Simulation summary

Calculations on the band of the O-H stretch of OH bonded to Si and Zr (one mode per cell) at the reacting site before the step Zr-O-H* + Hf(NMe2)4 → Zr-O-Hf(NMe2)3* + HNMe2 (earlier: ZrCl4 binds at O-H and loses Cl as HCl, then H2O replaces the grafted group's Cl with OH, releasing HCl (three times)) on α-cristobalite SiO2(101) surface with 4.9 single silanol groups per nm² (cell area 1.6 nm²) with rev-vdW-DF2 yield a bond length averaged over the stretching bonds of 0.979 Å.
With rev-vdW-DF2, we obtain for SiH2(NEt2)2 adsorbed on bare Ta(110) (coverage 0.81 per nm², intact) (remark: at best metastable, as a reacted form is lower in r2SCAN+rVV10) a shortest Si(adsorbate)-Ta(surface) bond length of 2.58 Å.
Calculations on the reaction Ge-O + HCl → Ge-Cl + H-O of one molecule with one Ge-O bond in amorphous GeO2 (at one 1.74 Å bond picked as typical, with the attacked Ge bonded to 4 O, and the leaving O to 2 Ge at an angle of 126° to the bond) with rev-vdW-DF2 on r2SCAN+rVV10 geometries (remark: not checked against measurements; a learned potential made the glass) yield a reactant complex energy with respect to the isolated molecule and the empty glass of -0.07 eV.
Calculations on gaseous Ti(OtBu)3 (name: tris(tert-butoxo)titanium) with G0W0@ωB97X-D3(BJ)//ωB97X-D3(BJ) (remark: not checked against measurements) yield an ionization energy of occupied level 1, counted from the highest, degenerate levels grouped of 6.9 eV, an ionization energy of occupied level 2, counted from the highest, degenerate levels grouped of 9.5 eV, an ionization energy of occupied level 3, counted from the highest, degenerate levels grouped of 9.9 eV, an ionization energy of occupied level 4, counted from the highest, degenerate levels grouped of 10.2 eV, an ionization energy of occupied level 5, counted from the highest, degenerate levels grouped of 10.4 eV and an ionization energy of occupied level 6, counted from the highest, degenerate levels grouped of 12.4 eV.
With LDA on rescaled PBEsol geometries, we obtain for the ledge along [1-12] on the (110)-oriented surface of cubic Ir [Fm-3m] (not reconstructed, height of one monolayer) (remark: not checked against measurements; not converged with the slab's thickness or the k-mesh; not resolved from the numerical error) a step-step repulsion strength A (energy per length A/w² at step spacing w) of 487 meV Å.
Calculations on the surface step MoF5* + H* → MoF4* + HF* on the Mo/Si-terminated (110) surface of tetragonal MoSi2 with rev-vdW-DF2 yield a Mo–F distance in the transition state, breaking bond of 2.17 Å, a r(F···H) of the newly forming bond in the transition structure of 1.24 Å, an imaginary frequency of the transition state (magnitude, rigid slab) of 1017 1/cm, a q_ads(TS), net Bader charge of -1.32 e and an E_ZPE(TS) − E_ZPE(IS) of -0.04 eV.
Calculations on CdTe (F-43m) with N replacing 6.25% of the Te atoms (9.0×10²⁰ cm⁻³) (periodic dopant array, charge state q = 0, cell fixed to the undoped r2SCAN+rVV10 lattice, no SOC) with TASK on r2SCAN geometries (remark: the same calculation in HSE06 missed its lab check) yield an increase in the optical gap ΔEg,opt (undoped host, rigid bands, equal hole density) of 0.362 eV, an optical hole mass with EF shifted rigidly in the undoped host bands to give the same hole count of 0.640 mₑ and an unscreened plasma energy of the undoped host in the rigid-band approximation at the same hole concentration of 1.39 eV.
Calculations on a loss peak (mostly the symmetric C-H stretch of CH3 bonded to Ga) in the infrared difference spectrum (after less before, reacting groups only, field normal to the surface, 20 cm-1 line width) of the step O-GaMe2* + H2O → O-GaMe(OH)* + CH4 (earlier: GaMe3 binds at O-H and loses Me as CH4) on a-InGaZnO4 (6.9 OH/nm²) (cell area 1.2 nm²) with r2SCAN+rVV10 (remark: such values missed their lab check in r2SCAN+rVV10; one small patch, and a learned potential made the glass; the product may have lower forms) yield a harm. freq. of 3013 1/cm.
Calculations on the AlH(CH3)2I* → AlH(CH3)2* + I* step on the (001) face of Al/Cu-terminated η2-CuAl, indexed with b < c < a with optB88-vdW//rev-vdW-DF2 (remark: the same calculation in rev-vdW-DF2 missed its lab check) yield an energy barrier for the surface reaction from the adsorbed initial state of 0.40 eV.
With HSE06, we obtain for Ti in place of Ta in the a-Ta2O5 stack between TiN(001) electrodes, with an added 5.2 O/nm² (2.6 Å from the outermost electrode layer at interface 1, site with 1 N + 6 O nearest neighbours, areal density 8.6×10¹³ cm⁻²) (remark: one site in one model; only its sign was checked against measurements) a ΔΦB,n (> 0 when the effective work function increases) of 0.17 eV.
Calculations on the aqueous cleavage of the Si-C bond of SiF3-CF3 (a cluster model of a low-k film, as made or after a plasma) by HF2⁻ (3 further explicit waters, etchant at 1 mol/L, associative path) with ωB97M-V/C-PCM//B3LYP-D4 (remark: this method missed its lab check) yield a Gibbs energy of activation at 25 °C taken as the largest increase from the reactants or any preceding minimum of 107.2 kJ mol⁻¹ and a base-10 logarithm of the per-bond Eyring rate in s⁻¹ at 25 °C and an etchant concentration of 1 mol L⁻¹ of -6.0.
With RPBE//r2SCAN+rVV10, we obtain for the reaction SiH3Cl(g) → SiH2Cl* + H* (dissociative adsorption; SiH2Cl goes to the Sn atom and H to the Ge atom) at neighbouring atoms of two dimers in one row (bare Ge and bare Sn) on clean germanium (001) surface with a 2×1 reconstruction (2.56 nm² surface cell) (remark: not checked against measurements) a ΔE_ads before reaction (negative if bound) of 0.28 eV and an energy of the product relative to the separated reactants of -0.25 eV.
Calculations on the point defect Au(i) in rhombohedral Bi2Te3 [R-3m] (using elemental reference phases for the atomic chemical potentials) with r2SCAN+rVV10 with HSE06 band edges (remark: a lower state may be missing; not checked against measurements) yield a formation energy with the Fermi level at midgap of 0.81 eV and a most stable charge state with the Fermi level at midgap of 1 e.
Calculations on gaseous HfCpF2 (name: (cyclopentadienyl)difluorohafnium) with G0W0@ωB97X-D3(BJ)//ωB97X-D3(BJ) (remark: not checked against measurements) yield an ionization energy of occupied level 1, counted from the highest, degenerate levels grouped of 6.7 eV, an ionization energy of occupied level 2, counted from the highest, degenerate levels grouped of 9.7 eV, an ionization energy of occupied level 3, counted from the highest, degenerate levels grouped of 9.9 eV, an ionization energy of occupied level 4, counted from the highest, degenerate levels grouped of 13.8 eV, an ionization energy of occupied level 5, counted from the highest, degenerate levels grouped of 13.8 eV and an ionization energy of occupied level 6, counted from the highest, degenerate levels grouped of 14.0 eV.
Calculations on Rh(CO)2 on Al/Rh-terminated RhAl(110) with 11.9 preadsorbed Al atoms/nm² (surface cell area 1.01 nm²) with RPBE//rev-vdW-DF2 (remark: the same calculation in rev-vdW-DF2 missed its lab check on clean surfaces) yield an E_f (vs. Rh(s), CH4(g), H2O(g), H2(g)) of 2.27 eV and a change in E_ads with respect to the pristine surface (positive = less strongly bound) of -0.56 eV.
Calculations on the O(C)-Ti(Si) complex in 4H-SiC (4H polytype, charge 0, on the C site with 4 Si at 1.88 to 1.90 Å and the Si site with 4 C at 1.88 to 1.89 Å, atom: O with 2 Si at 1.69 Å and 1 Ti at 2.10 Å, part of the defect) with PBEsol ΔSCF on r2SCAN geometries (remark: such values missed their lab check; the ground state's spin is unsure) yield an O 1s binding energy minus that of oxygen substituting for carbon in charge state +2 of -2.08 eV.